{"compound": "a-InGaZnO4 obtained at a quenching rate of 270 K ps⁻¹", "system": "Zn atom (bonded to 5 O at 1.94 to 2.24 Å), quenched sample no. 3, free of defects", "method": "r2SCAN with semicore states", "remark": "such values missed their lab check; a learned potential made the glass", "C_Q (e²qQ/h) of ⁶⁷Zn [MHz]": 25.3}